According to r2SCAN+rVV10, a Ta atom (bonded to 5 O, and to O of the surface) of intact adsorbed Ta(OEt)5 on low-cristobalite SiO2 (101) facet terminated by single silanols at 4.9/nm² (coverage 0.61 per nm²) has a shortest bond length Ta-O of 1.88 Å, a longest bond length Ta-O of 2.05 Å, a bond length Ta-O (to the surface) of 2.29 Å and a height above the adsorbate-free surface's top heavy atom of 2.1 Å.